Calculated properties

Calculations on GaAl3As3Sb in P3m1 (+1.2% biaxial strain in the (0001) plane) with rMGGAC (remark: doubtful: the run may have ended in a false, metastable or unconverged electronic or spin state) yield a computed lowest direct bandgap of 0.968 eV. With DFT (r2SCAN), we obtain for BaSrSb2As2 in Pm a mean atomic volume of 31.0 Å^3/atom. Calculations on GeSn2S2Se4 in P3m1 with TASK yield a m_h* (harmonic average over directions) of 0.590 m₀. Calculations on PbLa₂TiO₆ in P2₁/c with DFT (r2SCAN) yield a formation energy per atom of -3.07 eV/atom. Calculations on ZrHfNiSi₃ in Amm2 (constrained to the ZrTiNiSi₃ lattice) with DFT (r2SCAN) yield a lowest Γ-point phonon frequency excluding acoustic modes (imaginary reported as negative) of 128.3 cm-1. With AK13, we obtain for ScAlWO₆ in P312 (remark: doubtful) a m_h* (harmonic average over directions) of 2.273 m₀. Calculations on β-Y₂Si₂O₇ (+1.5% biaxial strain parallel to (100)) with DFT-PBEsol yield a lowest Γ-point phonon frequency excluding acoustic modes (imaginary reported as negative) of 112.7 cm-1, an average high-frequency dielectric constant of 3.273 and a directionally averaged long-wavelength refractive index of 1.809. As measured, unstrained Y2Si2O7 (phase not stated) has a refractive index of 1.744 (at 589 nm, greatest principal value). Calculations on Hf₂NbBi in P4/mmm with SCAN+rVV10 yield a mean atomic volume of 20.8 Å^3/atom. With TASK, we obtain for ZnSiSb₂ in I4̄2d (+1% biaxial strain parallel to (100)) a computed lowest direct bandgap of 1.337 eV. Calculations on CaAgZnSi₂ in I4̄m2 (+3% biaxial strain in (001), no Poisson relaxation) with DFT (r2SCAN) (remark: without LO-TO splitting) yield a highest-frequency Γ mode without LO–TO splitting of 434 cm-1. Calculations on ZnAl4As4Se in R3m with GW (G0W0@r2SCAN) yield a computed bandgap of 2.32 eV. Calculations on delafossite PdCoO₂ (+1.2% biaxial strain parallel to (0001)) with hybrid DFT (HSE06) yield a mean atomic volume of 10.3 Å^3/atom. With DFT-PBEsol, we obtain for Co₂FeCu₇ in Pm an electronic DOS in a window of about ±0.4 eV centered on the Fermi energy of 0.632 states/eV per atom, a near-E_F spin polarization of -43.63 %, a highest phonon frequency at q = 0 for the cell used in the calculation of 292.2 cm-1, a maximum local spin moment of 2.491 μB and a ΔH_mix relative to CoCu₄ (R3̄m) and CoFe₄ (R3̄m) of 11.6 meV/atom. With DFT-PBEsol, we obtain for Rb2InSbTe4 in P2/m a mean atomic volume of 35.5 Å^3/atom. Calculations on InGaZnO₄ in R3m (pressurized to 5 GPa) with PET-OMAD-S (machine-learned potential) yield an orientation-averaged phonon thermal conductivity at 300 K of 19.63 W/m-K, a κ_ph(300 K) perpendicular to the c axis of 24.00 W/m-K, a c-axis component of the lattice thermal conductivity tensor at 300 K of 10.89 W/m-K and an average lattice thermal conductivity of the isotopically pure crystal at 300 K of 20.16 W/m-K. With DFT (r2SCAN), we obtain for TiPt₂Ni in I4̄m2 an electron-phonon resistivity at 300 K of 21.4 μΩ-cm.